Simulation summary

| Formula | System | Functional | Remark | Change in adsorbate binding energy from the clean surface (positive = weakened, negative = strengthened) [eV] |
|---|---|---|---|---|
| SiHI2 adsorbed on Si-terminated CoSi2(111) precovered with 3.6 CO per nm² | 1.12 nm² cell | RPBE//rev-vdW-DF2 | the same calculation in rev-vdW-DF2 missed its lab check on clean surfaces; an adsorbed state may be short-lived | 0.52 |